Q: What does LAK give for Mg$_2$CdZnS$_4$(11$\bar{2}$0) [R$\bar{3}$m] (9.2 Å thick film) (remark: doubtful: it includes the strain energy of another functional's geometry)?
A: The specific surface energy is 0.8 J/m^2.

Task: estimate the PET-OMat-S (machine-learned potential) result for hexagonal NiSb(10$\bar{1}$0) (6.9 Å thick film).
Answer: specific surface energy 0.8 J/m^2

Task: estimate the PBE result for half-Heusler LuNiSb(110) [F$\bar{4}$3m] (4.4 Å thick film) (remark: doubtful: it includes the strain energy of another functional's geometry).
Answer: specific surface energy 1.2 J/m^2

Q: What does PBEsol+D3 give for beta-Sn$_3$N$_4$(0001) (5.2 Å thick film) (remark: doubtful: it includes the strain energy of another functional's geometry)?
A: The specific surface energy is 1.7 J/m^2.